[HSE06 hybrid DFT] Mg2ZnCd3Se4Te2 (space group P1) (remark: doubtful: it includes the strain energy of another functional's geometry): E_mix (ref. MgZn₂Se₂Te and MgCd₂Se₂Te, both Cm) = 1.285 meV/atom
[sX-LDA] Mg2Zn3CdSe4Te2 (space group P1) (remark: doubtful: it includes the strain energy of another functional's geometry): E_mix (ref. MgZn₂Se₂Te and MgCd₂Se₂Te, both Cm) = 0.676 meV/atom